Computed values

[rev-vdW-DF2//r2SCAN+rVV10] α-cristobalite SiO2(101) with 4.9 single silanols per nm², reaction O-SiMe2(OMe)* + H2O → O-SiMe2(OH)* + MeOH (co-reactant's ligand exchange; following O-H* + SiMe2(OMe)2 → O-SiMe2(OMe)* + MeOH; the grafted Si is bonded to one O of the surface), 1.63 nm² cell (remark: r2SCAN+rVV10 missed its lab check on barriers; a higher saddle may lie on the way): activation barrier (from the adsorbed state) = 1.25 eV, transition-state energy (relative to the separated reactants) = 0.51 eV, reverse barrier (from the adsorbed products) = 1.31 eV